Simulation summary

cubic Mo (molybdenum) (Im-3m, cubic), in shear on (110) along [1-11], other stresses relaxed | DFT (r2SCAN) | d(Mo–Mo) (most elongated Mo–Mo bond, shear strain γ = 0%) 2.729 angstrom | d(Mo–Mo) (most elongated Mo–Mo bond, shear strain γ = 1.4%) 2.744 angstrom | d(Mo–Mo) (most elongated Mo–Mo bond, shear strain γ = 3.5%) 2.767 angstrom | d(Mo–Mo) (most elongated Mo–Mo bond, shear strain γ = 7%) 2.811 angstrom | d(Mo–Mo) (most elongated Mo–Mo bond, shear strain γ = 10.5%) 2.859 angstrom | d(Mo–Mo) (most elongated Mo–Mo bond, shear strain γ = 14%) 2.910 angstrom